According to HISS, Fe in an interstitial position (Fe_{i}) in m-HfO2 (M_tot = 3 μ_B at q = +1, M_tot = 2 μ_B at q = 0) (remark: one vibration describes it poorly; the host also self-traps holes; such values missed their lab check) has an emission linewidth at 0 K for hole capture by the 0 charge state of 0.40 eV.